DFT results

## NiAs-type MgSe (space group P63/mmc)
r2SCAN results
energy relative to zinc blende: 20.73 meV per atom

## SiGe (space group Pmma, orthorhombic)
WC results
remark: doubtful: it includes the strain energy of another functional's geometry
energy relative to zinc blende: -4.08 meV per atom

## wurtzite BP
HSE06 results
remark: doubtful: it includes the strain energy of another functional's geometry
energy relative to zinc blende: 12.50 meV per atom

## ZnTe (space group P6422, hexagonal)
PET-OMAD-S (machine-learned potential) results
energy relative to zinc blende: 125.4 meV per atom

## wurtzite HgS
rev-vdW-DF2 results
energy relative to zinc blende: 3.55 meV per atom

## ZnSe (space group P63/mmc, hexagonal)
HSE06 results
remark: doubtful: it includes the strain energy of another functional's geometry
energy relative to zinc blende: 331.3 meV per atom

## wurtzite AlP
RPA@r²SCAN results
energy relative to zinc blende: 4.67 meV per atom

## GaAs (space group P63/mmc, hexagonal)
WC results
remark: doubtful: it includes the strain energy of another functional's geometry
energy relative to zinc blende: 300.6 meV per atom

## CdO (space group Pm-3m, cubic)
HSE06 results
remark: doubtful: it includes the strain energy of another functional's geometry
energy relative to zinc blende: 421.2 meV per atom

## BAs (space group Fm-3m, cubic)
WC results
remark: doubtful: it includes the strain energy of another functional's geometry
energy relative to zinc blende: 846.4 meV per atom